Calculated properties

quartz (SiO2) (#154), sulfur-tin pair (S_O–Sn_Si), μ_tot(q = +1) = 1 μB, μ_tot(q = 0) = 0 μB
functional: hybrid DFT (HSE06)
remark: such barriers missed their lab check, and real ones can be far lower
classical thermal barrier for hole capture from the 1D configuration-coordinate model, starting charge state 0: 0.03 eV
activation barrier for capture of a hole at charge 0, Marcus model: 0.01 eV

monoclinic HfO2 (P21/c), Si on Hf's site next to a vacancy of O, on the O site with 3 Hf neighbours at a mean 2.08 Å, net spin 0 μB at charge 0 and 1 μB at charge -1
functional: HISS
remark: one vibration describes it poorly; the carrier changes its orbital on the way; from an extrapolated curve; such barriers missed their lab check, and real ones can be far lower
classical electron trapping barrier from configuration-coordinate potential energy curves, defect charge 0 before capture: 0.05 eV

monoclinic ZrO2, manganese incorporated on the zirconium sublattice (Mn_Zr), μ_tot(q = +2) = 1 μB, μ_tot(q = +1) = 2 μB
functional: hybrid DFT (HSE06)
remark: the spin is unsure; may be a broken-symmetry spin state; a real capture probably passes through an excited state; the host also self-traps holes; such barriers missed their lab check, and real ones can be far lower
classical thermal barrier for hole capture from the 1D configuration-coordinate model, starting charge state +1: 0.08 eV
activation barrier for capture of a hole at charge +1, Marcus model: 0.08 eV

AlN, tantalum incorporated on the aluminum sublattice (Ta_Al), μ_tot(q = 0) = 2 μB, μ_tot(q = -1) = 3 μB
functional: DFT (r2SCAN)
remark: the carrier changes its orbital on the way; such barriers missed their lab check, and real ones can be far lower
classical electron trapping barrier from configuration-coordinate potential energy curves, defect charge 0 before capture: 0.16 eV
non-radiative electron-capture barrier by Marcus theory, starting from charge state 0: 0.12 eV

Si, bismuth-silicon pair (Bi_Si–Si_i), spin-polarized, total moment 1 μB at charge state +2 and 0 μB at charge state +1, not the lowest-energy structure but a metastable one at charge state +2
functional: DD-r2SCAN
remark: one charge is never the lowest (negative U); the pair isn't bound at some charges; the carrier changes its orbital on the way; one vibration describes it poorly; such barriers missed their lab check, and real ones can be far lower
classical thermal barrier for hole capture from the 1D configuration-coordinate model, starting charge state +1: 0.07 eV

monoclinic Ga2O3, titanium-vacancy pair (Ti_Ga–V_O), with the Ga site 6-coordinated by O (⟨d⟩ = 2.00 Å) and the O site 4-coordinated by Ga (⟨d⟩ = 2.01 Å), net spin moment 0 μ_B at q = +3, 1 μ_B at q = +2
functional: HISS
remark: one charge is never the lowest (negative U); the pair isn't bound at some charges; the host also self-traps holes; such barriers missed their lab check, and real ones can be far lower
classical thermal barrier for hole capture from the 1D configuration-coordinate model, starting charge state +2: 0.88 eV
activation barrier for capture of a hole at charge +2, Marcus model: 0.75 eV

hexagonal La2O3 (P-3m1), Sn on La's site, net spin 0 μB at charge +1 and 1 μB at charge 0, in a metastable form at charge 0
functional: hybrid DFT (HSE06)
remark: one charge is never the lowest (negative U); the carrier changes its orbital on the way; one vibration describes it poorly; from an extrapolated curve; such barriers missed their lab check, and real ones can be far lower
classical electron trapping barrier from configuration-coordinate potential energy curves, defect charge +1 before capture: 0.03 eV
non-radiative electron-capture barrier by Marcus theory, starting from charge state +1: 0.02 eV

bixbyite Y2O3, oxygen self-interstitial (O_i), spin-polarized, total moment 0 μB at charge state 0 and 1 μB at charge state -1, not the lowest-energy structure but a metastable one at charge state 0
functional: DFT (r2SCAN)
remark: one charge is never the lowest (negative U); one vibration describes it poorly; the host also self-traps holes; such barriers missed their lab check, and real ones can be far lower
classical thermal barrier for hole capture from the 1D configuration-coordinate model, starting charge state -1: 0.16 eV

anatase TiO2, copper incorporated on the titanium sublattice (Cu_Ti), μ_tot(q = +2) = 5 μB, μ_tot(q = +1) = 4 μB
functional: DD-r2SCAN
remark: the same atoms are lower as another defect; the host also self-traps holes; from an extrapolated curve; such barriers missed their lab check, and real ones can be far lower
classical thermal barrier for hole capture from the 1D configuration-coordinate model, starting charge state +1: 0.01 eV
activation barrier for capture of a hole at charge +1, Marcus model: 0.01 eV

4H-SiC, ruthenium interstitial (Ru_i), spin-polarized, total moment 1 μB at charge state +1 and 0 μB at charge state 0, not the lowest-energy structure but a metastable one at charge state +1
functional: DD-r2SCAN
remark: one charge is never the lowest (negative U); such barriers missed their lab check, and real ones can be far lower
classical electron trapping barrier from configuration-coordinate potential energy curves, defect charge +1 before capture: 0.92 eV
non-radiative electron-capture barrier by Marcus theory, starting from charge state +1: 1.03 eV
activation barrier for capture of a hole at charge 0, Marcus model: 0.80 eV

InGaZnO4 (#10), gallium-zinc pair (Ga_Zn–Zn_Ga), ordered cations, spin moment of 1 μB in the +1 charge state and 0 μB in the 0 charge state, with the 0 state in a metastable geometry
functional: hybrid DFT (HSE06)
remark: such barriers missed their lab check, and real ones can be far lower
classical electron trapping barrier from configuration-coordinate potential energy curves, defect charge +1 before capture: 0.54 eV

corundum (Al2O3), scandium incorporated on the aluminum sublattice (Sc_Al), μ_tot(q = 0) = 0 μB, μ_tot(q = -1) = 1 μB
functional: DFT (r2SCAN)
remark: from an extrapolated curve; such barriers missed their lab check, and real ones can be far lower
classical electron trapping barrier from configuration-coordinate potential energy curves, defect charge 0 before capture: 0.13 eV
non-radiative electron-capture barrier by Marcus theory, starting from charge state 0: 0.14 eV

beta-Si3N4, phosphorus-oxygen pair (P_Si–O_i), μ_tot(q = 0) = 1 μB, μ_tot(q = -1) = 0 μB
functional: DFT (r2SCAN)
remark: it has rearranged away from the named sites; from an extrapolated curve; such barriers missed their lab check, and real ones can be far lower
classical thermal barrier for hole capture from the 1D configuration-coordinate model, starting charge state -1: 0.06 eV

HfZrO4 (#7), hafnium vacancy (V_Hf), μ_tot(q = 0) = 0 μB, μ_tot(q = -1) = 1 μB
functional: DFT (r2SCAN)
remark: the same atoms are lower as another defect; a lower electronic state was found; the carrier changes its orbital on the way; one vibration describes it poorly; from an extrapolated curve; such barriers missed their lab check, and real ones can be far lower
classical electron trapping barrier from configuration-coordinate potential energy curves, defect charge 0 before capture: 0.00 eV

zinc-blende ZnS (F-43m), S on Zn's site, net spin 1 μB at charge +1 and 0 μB at charge 0
functional: HISS
remark: the carrier changes its orbital on the way; from an extrapolated curve; such barriers missed their lab check, and real ones can be far lower
classical thermal barrier for hole capture from the 1D configuration-coordinate model, starting charge state 0: 0.03 eV

bixbyite In2O3, nitrogen-hydrogen pair (N_O–H_i), spin-polarized, total moment 1 μB at charge state +1 and 0 μB at charge state 0, not the lowest-energy structure but a metastable one at charge state 0
functional: DD-r2SCAN
remark: one charge is never the lowest (negative U); the host also self-traps holes; such barriers missed their lab check, and real ones can be far lower
classical thermal barrier for hole capture from the 1D configuration-coordinate model, starting charge state 0: 0.50 eV
activation barrier for capture of a hole at charge 0, Marcus model: 0.22 eV

ZrSiO4 (I41/amd), vacancy of O, net spin 0 μB at charge +2 and 1 μB at charge +1
functional: DFT (r2SCAN)
remark: one charge is never the lowest (negative U); one vibration describes it poorly; such barriers missed their lab check, and real ones can be far lower
classical thermal barrier for hole capture from the 1D configuration-coordinate model, starting charge state +1: 0.02 eV
activation barrier for capture of a hole at charge +1, Marcus model: 0.04 eV

GaN, tantalum interstitial (Ta_i), spin-polarized, total moment 1 μB at charge state +4 and 0 μB at charge state +3, not the lowest-energy structure but a metastable one at charge state +3
functional: DFT (r2SCAN)
remark: the same atoms are lower as another defect; such barriers missed their lab check, and real ones can be far lower
classical electron trapping barrier from configuration-coordinate potential energy curves, defect charge +4 before capture: 0.37 eV
non-radiative electron-capture barrier by Marcus theory, starting from charge state +4: 0.05 eV
classical thermal barrier for hole capture from the 1D configuration-coordinate model, starting charge state +3: 0.15 eV
activation barrier for capture of a hole at charge +3, Marcus model: 0.07 eV

MgO (Fm-3m), Pd on Mg's site, net spin 0 μB at charge +2 and 1 μB at charge +1
functional: DFT (r2SCAN)
remark: the carrier changes its orbital on the way; from an extrapolated curve; such barriers missed their lab check, and real ones can be far lower
classical electron trapping barrier from configuration-coordinate potential energy curves, defect charge +2 before capture: 2.09 eV

argutite (GeO2), nitrogen incorporated on the oxygen sublattice (N_O), μ_tot(q = +3) = 0 μB, μ_tot(q = +2) = 1 μB
functional: HISS
remark: it has rearranged away from the named sites; one charge is never the lowest (negative U); the same atoms are lower as another defect; a lower electronic state was found; one vibration describes it poorly; such barriers missed their lab check, and real ones can be far lower
classical thermal barrier for hole capture from the 1D configuration-coordinate model, starting charge state +2: 0.49 eV

cubic Sc2O3 (Ia-3), N on O's site, net spin 1 μB at charge 0 and 0 μB at charge -1
functional: HISS
remark: such barriers missed their lab check, and real ones can be far lower
classical electron trapping barrier from configuration-coordinate potential energy curves, defect charge 0 before capture: 1.20 eV
non-radiative electron-capture barrier by Marcus theory, starting from charge state 0: 1.20 eV
classical thermal barrier for hole capture from the 1D configuration-coordinate model, starting charge state -1: 0.68 eV
activation barrier for capture of a hole at charge -1, Marcus model: 0.55 eV

CdTe, tellurium self-interstitial (Te_i), μ_tot(q = +2) = 0 μB, μ_tot(q = +1) = 1 μB
functional: DD-r2SCAN
remark: the same atoms are lower as another defect; one vibration describes it poorly; the carrier changes its orbital on the way; from an extrapolated curve; such barriers missed their lab check, and real ones can be far lower
classical electron trapping barrier from configuration-coordinate potential energy curves, defect charge +2 before capture: 0.25 eV
non-radiative electron-capture barrier by Marcus theory, starting from charge state +2: 0.09 eV
activation barrier for capture of a hole at charge +1, Marcus model: 0.21 eV

InP, silver incorporated on the indium sublattice (Ag_In), μ_tot(q = -1) = 1 μB, μ_tot(q = -2) = 0 μB
functional: DFT (r2SCAN)
remark: such barriers missed their lab check, and real ones can be far lower
classical electron trapping barrier from configuration-coordinate potential energy curves, defect charge -1 before capture: 0.32 eV
non-radiative electron-capture barrier by Marcus theory, starting from charge state -1: 0.42 eV
activation barrier for capture of a hole at charge -2, Marcus model: 0.48 eV